Calculated properties

trigonal TaSnSe4 (tantalum tin selenide) in P-3m1, trigonal; r2SCAN+D3(BJ); D(E) averaged from about 0.4 eV below to about 0.4 eV above EF 0.304 states/eV per atom
trigonal NbMo3CN3 in P3m1, trigonal, selenium-on-nitrogen substitution (site 2 of 3), 1 out of 12; DFT-LDA; D(E) averaged from about 0.4 eV below to about 0.4 eV above EF 0.393 states/eV per atom
orthorhombic HfZrC (hafnium zirconium carbide) in Pmn2_1, orthorhombic, tantalum-on-hafnium substitution, 1 out of 8; DFT-LDA; D(E) averaged from about 0.4 eV below to about 0.4 eV above EF 0.623 states/eV per atom
Mg2Sc in P63/mmc, Al substituting for Mg, 25% Al; r2SCAN meta-GGA; D(E) averaged from about 0.4 eV below to about 0.4 eV above EF 0.869 states/eV per atom
orthorhombic VSnO4 (vanadium tin oxide) in Cmmm, orthorhombic, neutral vanadium vacancy, 24-atom supercell; DFT (PBEsol) (remark: doubtful); D(E) averaged from about 0.4 eV below to about 0.4 eV above EF 0.334 states/eV per atom; maximum atom-resolved spin moment 0.044 μB
orthorhombic Ti2HfCN2 in Imm2, orthorhombic, zirconium-on-titanium substitution (site 2 of 2), 1 out of 10; r2SCAN meta-GGA; D(E) averaged from about 0.4 eV below to about 0.4 eV above EF 0.331 states/eV per atom
monoclinic ZrCS in C2/m, monoclinic, (010) face, film 7.2 angstroms in thickness; DFT (PBE); D(E) averaged from about 0.4 eV below to about 0.4 eV above EF 0.485 states/eV per atom
orthorhombic intermetallic TaNb2Co8Ni in Pmm2, orthorhombic, manganese-on-cobalt substitution (site 4 of 8), Mn doping level: 6.25%; DFT (PBE); D(E) averaged from about 0.4 eV below to about 0.4 eV above EF 0.908 states/eV per atom; near-EF spin polarization -21.22 %; maximum atom-resolved spin moment 1.856 μB
tetragonal Co2P (dicobalt phosphide) in I4/mmm, tetragonal, ε_biaxial = +1.5%, strain plane (001); r2SCAN+rVV10; D(E) averaged from about 0.4 eV below to about 0.4 eV above EF 0.535 states/eV per atom
TaW3Si8 in Fmmm, neutral W vacancy (site 1 of 2), 24-atom cell; DFT (PBE); D(E) averaged from about 0.4 eV below to about 0.4 eV above EF 0.304 states/eV per atom
rock-salt ZrN in Fm-3m; AM05; D(E) averaged from about 0.4 eV below to about 0.4 eV above EF 0.313 states/eV per atom
AgCuIn4 in I422; r2SCAN+D3(BJ); D(E) averaged from about 0.4 eV below to about 0.4 eV above EF 0.373 states/eV per atom